Crystal & Space group & Theory & Reflectance (450 nm) [%] & Reflectance (550 nm) [%] & Reflectance (633 nm) [%] & Reflectance (650 nm) [%] \\
\hline
Ga5Sn4 & I4/mmm & DFT-r2SCAN & 89 & 88 & 87 & 87 \\
Ti$_3$Fe$_4$Zn & P4/mmm & DFT-r2SCAN & 48 & 49 & 48 & 48 \\
Ce$_2$MgNi$_2$ & P4/mbm & DFT-r2SCAN & 54 & 54 & 56 & 56 \\
YGa6Al5 & Cmmm & DFT-r2SCAN & 83 & 83 & 82 & 82 \\